Simulation summary

Task: estimate the r2SCAN+rVV10 result for In2O3 (R3m).
Answer: calculated widest gap near the Fermi level 1.101 eV and calculated gap between filled and empty levels 1.101 eV
Experimentally, In2O3 (cubic, Ia-3) has a band gap of 2.6 eV (indirect, forbidden).

Task: estimate the DFT (PBE) result for a (010)-oriented surface of Zr3WRu2Si3 (Amm2) (11.8-Å-thick slab).
Answer: work function 4.01 eV

Task: estimate the DFT (PBEsol) result for a (001)-oriented surface of rock salt ScSe (21.6-Å-thick slab).
Answer: mean distance to the nearest neighbour 2.658 Å, distance between the film's outermost nuclei 19.41 Å and shortest distance between two atoms 2.571 Å

Task: estimate the DFT (PBEsol) result for a (111) film of Zr3Al (about 8 Å thick).
Answer: density of states within about 0.2 eV of the Fermi level 1.783 states/eV per atom

Q: What does rev-vdW-DF2 give for a nanosheet of FePS3 (C2/m) (1 ML)?
A: The formation energy is -0.28 eV/atom.

Q: What does DFT (PBE) give for a (11-20)-oriented surface of CdMnSeTe (R3m) (4.4-Å-thick slab) (remark: not the ground state)?
A: The electron affinity is 3.81 eV.

Task: estimate the DFT (PBE) result for the (001) surface of Ni3Cd2Sn2 (C2/m) (4.9 Å film).
Answer: calculated band gap 0.00 eV

Task: estimate the DFT (PBEsol) result for a (001)-oriented surface of MnP (Pnma) (8.7-Å-thick slab) (remark: doubtful).
Answer: mean distance to the nearest neighbour 2.229 Å, distance between the film's outermost nuclei 7.924 Å and shortest distance between two atoms 2.218 Å